First-principles data

Task: estimate the DFT-PBEsol result for Co incorporated on the Fe sublattice in FeIrPt₆ (C2/m) (1 out of 4).
Answer: unit-cell edge length a 5.453 Å, b lattice parameter 5.453 Å, lattice parameter c 8.269 Å, doped-site bond distance d_avg, averaged over the 12 nearest neighbours 2.691 Å and relative change in volume per atom -0.186 %